Calculated properties

When a substitutional phosphorus dopant at the a-Ti$_{0.50}$(Si,Ge)0.50-on-Si$_{0.5}$Ge$_{0.5}$ contact (wide sample 3, atomic layer 4, Si site 2, neighbouring atoms: 1 Ge and 3 Si) is calculated with r²SCAN, the volume added by the dopant is -0.397 Å³, the energy left once the dopant is taken out is -0.00018 eV and the volume change left once the dopant is taken out, in size is 0.25 Å³.
We ran r2SCAN (VASP, unrelaxed, k points: 2) on Ga substituting for Si in plane 3 (site 2, 4 Si neighbors) at the a-Ti$_{0.50}$Si$_{0.50}$/Si interface, sample 1 and found that its segregation energy from the bulk is -0.52 eV and its shift of the electron barrier is 0.420 eV.